First-principles data

Task: estimate the GGA-PBEsol result for LiIn3 [I4/mmm] (remark: without LO-TO splitting).
Answer: highest-frequency Γ mode without LO–TO splitting 229 cm-1

Task: estimate the Stillinger-Weber (force field) result for tetragonal ordered CdS$_{0.5}$Se$_{0.25}$Te$_{0.25}$ [I$\bar{4}$2m] (remark: without LO-TO splitting).
Answer: highest-frequency Γ mode without LO–TO splitting 365 cm-1

Q: What does PET-OMat-S (machine-learned potential) give for Sr3Ag2Cd2P4 [P-3m1] (remark: without LO-TO splitting)?
A: The highest-frequency Γ mode without LO–TO splitting is 248 cm-1.

Q: What does GGA-PBEsol give for monoclinic Cs$_2$Te$_5$ [C2/m] (remark: without LO-TO splitting)?
A: The highest-frequency Γ mode without LO–TO splitting is 149 cm-1.

Q: What does GGA-PBEsol give for monoclinic HgMoO$_4$ [C2/c] ((100) biaxial strain, ε = -2.4%) (remark: without LO-TO splitting)?
A: The highest-frequency Γ mode without LO–TO splitting is 904 cm-1.

Task: estimate the SG4 result for cubic K$_3$SeO$_4$H [P$\bar{4}$3m] (remark: without LO-TO splitting).
Answer: highest-frequency Γ mode without LO–TO splitting 822 cm-1

Q: What does GGA-PBEsol give for orthorhombic BaPdZn$_2$Sn [Imm2] (pressure: 2 GPa) (remark: without LO-TO splitting)?
A: The highest-frequency Γ mode without LO–TO splitting is 188 cm-1.

Task: estimate the BEEF-vdW result for cubic ZrCr$_2$Mn [F$\bar{4}$3m] (remark: without LO-TO splitting).
Answer: highest-frequency Γ mode without LO–TO splitting 265 cm-1

Q: What does PET-MAD-S 1.6+D3(BJ) (machine-learned potential) give for rhombohedral RaIn$_2$Br$_6$ [R3] (remark: without LO-TO splitting)?
A: The highest-frequency Γ mode without LO–TO splitting is 223 cm-1.

Task: estimate the HSE result for tetragonal PdPtSn$_4$ [P4/mmm] (remark: without LO-TO splitting).
Answer: highest-frequency Γ mode without LO–TO splitting 171 cm-1

Task: estimate the GGA-PBEsol result for BaCaS2 [R-3m] (+1.6% biaxial strain in the (0001) plane, other dimensions held) (remark: without LO-TO splitting).
Answer: highest-frequency Γ mode without LO–TO splitting 235 cm-1

Task: estimate the PET-OMAD-S (machine-learned potential) result for tetragonal Ta$_2$Co [I4/mcm] (+2% biaxial strain in (110), no Poisson relaxation) (remark: without LO-TO splitting).
Answer: highest-frequency Γ mode without LO–TO splitting 269 cm-1